DFT results

RhAlCu2 [No. 25] by r²SCAN+SOC -> E_f -0.27 eV/atom
Cd2Ge3 [No. 12] by r2SCAN meta-GGA -> E_f 0.31 eV/atom
CoPtAgCu [No. 25] by r2SCAN meta-GGA -> E_f 0.10 eV/atom
WCoPt2 [No. 123] by PET-OMat-S (machine-learned potential) (remark: not the ground state) -> E_f -0.07 eV/atom
Ag2ZnGeS2Se2 [No. 42] by SevenNet-l3i5 (machine-learned potential) -> E_f -0.33 eV/atom
Cs2TiCl2Br4 [I4/mmm] by BLYP (remark: doubtful: it includes the strain energy of another functional's geometry) -> E_f -1.89 eV/atom
Cd2HgS2Te [Cm] by PET-OMat-S (machine-learned potential) -> E_f -0.41 eV/atom
V4CuAgGa2 [Pm] by PET-OMat-S (machine-learned potential) -> E_f -0.03 eV/atom
Pt2Ni3Si4 [No. 156] by HSE06 hybrid DFT (remark: doubtful: it relaxed to a cell whose proportions differ from the given one's by over 8%) -> E_f -0.40 eV/atom
C20H28Br2O4 [No. 14] by rVV10 -> E_f -0.27 eV/atom
NaZnPbSb [No. 216] by HSE06 hybrid DFT (remark: doubtful: it includes the strain energy of another functional's geometry) -> E_f -0.02 eV/atom
RuCo2PdNi4 [P-4m2] by SevenNet-l3i5 (machine-learned potential) -> E_f 0.08 eV/atom
MnCdNi2 [I4/mmm] by HSE06 hybrid DFT (remark: doubtful: it includes the strain energy of another functional's geometry) -> E_f -0.04 eV/atom
Ag4Pb [No. 166] by HSE06 hybrid DFT -> E_f 0.11 eV/atom
C14H4Se12 [No. 2] by r²SCAN+D3(BJ) -> E_f 0.46 eV/atom
FePtP6 [No. 12] by PET-OMat-S (machine-learned potential) -> E_f -0.52 eV/atom
MgLi2TiS4 [No. 121] by DFT (PBEsol) -> E_f -1.31 eV/atom
CuAsSe4 [No. 12] by AM05 (remark: doubtful: it includes the strain energy of another functional's geometry) -> E_f -0.01 eV/atom
Zn2CdTe3 [Cmc21] by HSE06 hybrid DFT -> E_f -0.61 eV/atom
YO2 [No. 141] by MACE-MPA-0 (machine-learned potential) -> E_f -2.72 eV/atom
ZrCo6Pb4Si2 [P-6m2] by PET-OMat-S (machine-learned potential) -> E_f 0.16 eV/atom
Co2AgCu3 [No. 123] by DFT (PBEsol) -> E_f 0.21 eV/atom
SrPb2Te3 [No. 164] by r2SCAN meta-GGA -> E_f -1.00 eV/atom
MnFePd2Ni4 [No. 25] by r2SCAN meta-GGA -> E_f -0.17 eV/atom